First-principles data

| Crystal | Space group | Case | Method | Remark | Result |
|---|---|---|---|---|---|
| alpha-quartz germania | - | boron replacing germanium (B(Ge)), charge -1, C2 symmetry, local vibrational mode: the 4th highest of 4, mostly of atoms other than the defect's B, in a phonon gap | DFT (r2SCAN) | its lab check passed, but had no case like this | isotope shift of the harmonic wavenumber (¹⁰B in place of ¹¹B at the defect's B) 1.0 cm-1 |
| MgO | Fm-3m | B on Mg's site next to B on Mg's site, charge +2, Ci symmetry, local vibrational mode: the 8th highest of 8, shared by the defect's B and B | DFT (r2SCAN) | its lab check passed, but had no case like this | isotope shift of the harmonic wavenumber (¹⁰B in place of ¹¹B at both of the defect's B) 21.6 cm-1 |